Simulation summary

We ran PBEsol on alpha-cobalt metal (remark: without LO-TO splitting) and found that its highest-frequency Γ mode without LO–TO splitting is 270 1/cm. When TaWS₂Se₂ [#156] is calculated with PBE+D3(BJ), the heat of formation is -0.86 eV atom⁻¹. When rock-salt scandium monoantimonide [#225] is calculated with PBEsol, the electronic density of states near the Fermi level (within about 0.2 eV) is 0.178 states/eV per atom, the Fermi velocity averaged over the Fermi surface is 6.811 10⁵ m/s, the Voigt–Reuss–Hill shear modulus is 38.63 GPa, the E_Hill is 98.81 GPa, the elastic stiffness coefficient c11 is 172.9 GPa and the elastic stiffness coefficient c12 is 25.32 GPa. When TiSiO4 [Cmmm] (-1.5% uniaxial strain along [100]) is calculated with MACE-MPA-0+D3(BJ) (machine-learned potential), the atomic volume is 9.0 A^3/atom. We ran LDA on Co₃PtSi₄ [#146] and found that its electronic density of states near the Fermi level (within about 0.2 eV) is 0.425 states/eV per atom. When PbO (lead monoxide) [#31] (under biaxial strain of -0.8% in the (010) plane) is calculated with LDA (remark: doubtful), the wavenumber of the lowest-lying optical phonon at the Brillouin zone centre (negative if imaginary) is 53.30 1/cm. We ran PBE on Sn₂Pb₅Si [#160] and found that its heat of formation is 0.27 eV atom⁻¹. When SrIrCd₄ [#51] (under biaxial strain of +1.5% in the (001) plane) is calculated with PET-MAD-S 1.6 (machine-learned potential), the atomic volume is 24.1 A^3/atom.